Computed values

crystal  space group  case  experiment  method  result
MgO  -  temperature: 300  thermal conductivity 36 W/(m K) (filler material)  DFT-HSE06  c-axis lattice thermal conductivity at 300 K from the Boltzmann transport equation with HSE06 54.28 W/m-K
AuRhO2  R-3m, rhombohedral  -  -  Meep, on r2SCAN with the gap of HSE06  wire grid polarizer contrast ratio at 248 nm 44.2 dB; pass-axis transmittance of the wire grid at 248 nm 40 %